| Compound | Symmetry | System | Method | Fermi-level DOS per atom [states/(eV atom)] |
|---|---|---|---|---|
| TiSi2 | Cmcm | free-standing 4.96 nm thick (010) film, 36 atomic layers, both faces Si-terminated and cut 1.99 Å above the next Ti layer | PBEsol on rescaled r2SCAN geometries | 0.324 |
| ScAl | Pm-3m | free-standing 1.91 nm thick (110) film, 8 atomic layers | RPBE on rescaled r2SCAN geometries | 0.569 |